First-principles data

a-BN with sp² hybridization, reaction B-N + H2S → B-SH + H-N of one molecule with one B-N bond, in the reaction product formed at one typical 1.51 Å bond, where the attacked B had 3 N ligands and the departing N bound 3 B at 102° and 125° to that bond; r2SCAN+rVV10 (remark: the glass is a bond-switching model; other bonds change too); Bader atomic charge Q of the attacked boron centre: 2.12 e; net atomic charge of the leaving N from Bader analysis: -1.95 e; Bader effective charge of the S atom originating from the molecule: -0.58 e; Bader charge q(H) of the transferred atom: 0.46 e